| Compound | Space group | Case | Functional | Remark | Result | measured |
|---|---|---|---|---|---|---|
| Ni2FeMn | I-4m2 | +1.5% [100] uniaxial strain | DFT (PBEsol) | not the ground state; doubtful: the cells may be in different spin or electronic states, so their differences needn't come from the stated change | volume 11.2 Å³ per atom | - |
| TaNbCo6 | P4/mmm | +3% uniaxial strain along [001] | SevenNet-0 (machine-learned potential) | - | energy relative to the unstrained cell 3.968 meV/atom; uniaxial stress, positive in tension 3.633 GPa | - |
| half-Heusler BiNiGd | - | - | MACE-MPA-0 (machine-learned potential) | - | volume 23.3 Å³ per atom | - |
| TiO (titanium(II) oxide) | P-62m | - | r2SCAN meta-GGA | - | theoretical band gap 0.00 eV | - |
| Ge3Si3N8 | C2 | +0.8% [001] uniaxial strain | DFT (PBEsol) | without LO-TO splitting | highest zone-center phonon frequency 907 cm⁻¹ | - |
| InAl3O6 | Cm | +1.6% biaxial strain in the (010) plane | MACE-MPA-0 (machine-learned potential) | - | energy relative to the unstrained cell 5.670 meV/atom; mean in-plane stress, positive in tension 5.122 GPa | - |
| Lu3GeN3O2 | Fmm2 | - | r2SCAN meta-GGA | - | density 10.35 g/cm³; mean distance to the nearest neighbour 2.023 Å; lattice constant a 8.940 Å; lattice constant b 10.97 Å; lattice constant c 8.786 Å; mean distance from the Lu site to its first shell of neighbours 2.515 Å | - |
| rutile hafnium dioxide | - | 6 GPa | SCAN | - | theoretical band gap 4.52 eV | HfO2 (monoclinic, P21/c) at ambient pressure: band gap 5.8 eV |